Simulation summary

FeNi2P in I-4; r²SCAN; ρ: 7.70 g/cm³; energy relative to competing phases: -18 meV per atom; atomization energy per atom: 4.75 eV per atom; density of states at the Fermi level: 0.43 per eV per atom
Ba3AlSnF5 in R-3m, no. 166, element: F, temperature: 800, vacancies: 0; PET-MAD corrected by r2SCAN, by classical dynamics (remark: the mean slope of a curved Arrhenius plot); activation energy for F diffusion in the perfect crystal from MD with a DFT-corrected potential: 0.87 eV